Computed values

Calculations on a Hf-for-Nb substitution in CrTi2NbN4 (P2/m) (1-in-4 replacement) with PET-OMat-S (machine-learned potential) yield a substitutional energy of -1.8 eV.
Calculations on the (100) face of ordered In0.5Al0.5As0.5Sb0.5 (Pmmn) (slab thickness = 7.5 Å) with HISS (remark: doubtful: it includes the strain energy of another functional's geometry) yield a surface energy per unit area of 0.3 J m⁻².
With HSE06 hybrid DFT, we obtain for the (10-10) face of La2Cu6P3 (P-62m) (slab thickness = 18.5 Å) a DOS within ~0.2 eV of EF of 0.319 states/eV per atom.
Calculations on Ca4ZnSn2 (R-3m) with HSE06 hybrid DFT yield a calculated HOMO-LUMO energy gap ΔEHL of 0.000 eV.
With r2SCAN meta-GGA, we obtain for a neutral Al vacancy (next to 1 Ag, 2 Al, 3 Cu and 6 Ti) in Ti4AgCu3Al4 (Amm2) (36-atom cell) a DOS within ~0.4 eV of EF of 0.551 states/eV per atom, a spin polarization P close to the Fermi level of 2.07 % and a maximum spin magnetic moment on a single atom of 1.244 μB.
With r2SCAN meta-GGA, we obtain for Sn substituting for Sb in Hf3Sb (P1) (1 in 8) a substitutional energy of 0.6 eV.
With r2SCAN meta-GGA, we obtain for Sb substituting for P (site 1 of 2) in Al3PAs2 (Pm) (1 in 8) a substitutional energy of 1.2 eV.
With MS0, we obtain for Ba3Hf3AsP5 (Cm) (remark: doubtful: it includes the strain energy of another functional's geometry) a ΔHf of -1.2 eV/atom.